First-principles data

[HSE06+SOC] InₓAl₁₋ₓAs (x = 0.25)–AlAs heterointerface, (110) orientation, at the in-plane lattice constant of In₀.₇₅Ga₀.₂₅P: conduction band discontinuity ΔE_c (positive if higher in the second layer) = -0.121 eV, valence band discontinuity ΔE_v (positive if higher in the first layer) = 0.0918 eV, calculated bandgap of the first layer = 1.94 eV, calculated bandgap of the second layer = 1.91 eV
[r²SCAN+rVV10] In(101)–Ta-ended tungsten carbide-type TaN(10−11) interface: ideal work of separation (W_sep) = 2.68 J/m², adhesion energy W_ad (capped at twice the metal's surface energy) = 1.03 J/m², wetting angle θ = 0 °, equilibrium interface separation d_eq = 2.47 Å
[r²SCAN+rVV10] P-3m1 PtSe2(0001) on C2/c Ta2O5(110), fit 2 (remark: this method failed a lab check: work of separation): separation work = 0.497 J/m²
[r²SCAN+rVV10] Im-3m Ta(110) on Fm-3m ZrO2(110), fit 3: shortest nearest-neighbour distance across the interface = 1.96 Å, interface dipole = 2.36 eV
[r²SCAN+rVV10 with HSE06 band edges] Os(0001)–LaAlO₃(10−10) interface: n-type Schottky barrier = 2.18 eV
[HSE06 hybrid DFT] trigonal Ge₃Te₂Se (P-3m1): calculated smallest direct gap = 0.42 eV, calculated electronic band gap E_g with SOC included = 0.27 eV
[r²SCAN+rVV10] I41/amd Mo2N(001) on I-4 ZnAl2Te4(100) (remark: this method failed a lab check: work of separation): separation work = 1.35 J/m²
[r²SCAN+rVV10] OsP₂(001)/Ba₃V₂O₈(0001) interface, lattice match 2: separation work = 1.02 J/m², shortest nearest-neighbour distance across the interface = 2.04 Å, interface dipole = 3.32 eV
[a dielectric-dependent hybrid+SOC] Ca₀.₅Pb₀.₅Zr₀.₇₅Hf₀.₂₅O₃–PbZrₓTi₁₋ₓO₃ (x = 0.75) heterointerface, (001) orientation, at the in-plane lattice constant of CaZrO₃: valence band discontinuity ΔE_v (positive if higher in the first layer) = 0.233 eV, calculated bandgap of the first layer = 4.41 eV, calculated bandgap of the second layer = 2.98 eV
[HSE06+SOC] Si₁₋ₓGeₓ (x = 0.34375)–Si₁₋ₓGeₓ (x = 0.15625) heterointerface, (001) orientation, at the in-plane lattice constant of Si: conduction band discontinuity ΔE_c (positive if higher in the second layer) = -0.0702 eV, valence band discontinuity ΔE_v (positive if higher in the first layer) = 0.196 eV, calculated bandgap of the first layer = 0.875 eV, calculated bandgap of the second layer = 1.00 eV
[r2SCAN meta-GGA] (011)-oriented orthorhombic Hf₂ZnN surface (Cmcm): electron work function = 3.77 eV
[r²SCAN+rVV10] HoAs(100)/Te(10-10) interface: shortest nearest-neighbour distance across the interface = 2.67 Å, interface dipole = -0.837 eV
[r²SCAN+rVV10] YSe(100)/PdGa(110) interface: separation work = 1.88 J/m², shortest nearest-neighbour distance across the interface = 2.62 Å, work function of the film minus that of the substrate = -1.85 eV
[r²SCAN+rVV10 with HSE06 band edges] Fm-3m CaO(100) on Cmc21 Sr2Nb2O7(010): valence band discontinuity ΔE_v (positive if higher in the film) = 2.04 eV, conduction band discontinuity ΔE_c (positive if higher in the film) = 3.29 eV
[r2SCAN meta-GGA] monoclinic HfSnO₄ (P2/c): cell volume per atom = 12.1 Å3/atom
[r2SCAN meta-GGA] tetragonal MnAl₃ (I4/mmm), spin-restricted: E_f = -0.01 eV per atom [measured: MnAl3 (phase not stated): formation enthalpy -15.3 kcal/mol (298 K)]